We ran rev-vdW-DF2 on the band of the O-H stretch of OH bonded to Hf (the 2nd highest in wavenumber of 3 such; one mode per cell) at the reacting site before the step Hf-O-H* + Hf(NMe2)4 → Hf-O-Hf(NMe2)3* + HNMe2 (earlier: HfCl4 binds at O-H and loses Cl as HCl, then H2O replaces the grafted group's Cl with OH, releasing HCl (three times)) on alpha-cristobalite SiO2 (101) surface carrying 4.9 × 10¹⁴ single silanols/cm² (lateral cell size 1.6 nm²) (remark: such values missed their lab check in r2SCAN+rVV10) and found that its harmonic wavenumber is 3728 cm-1.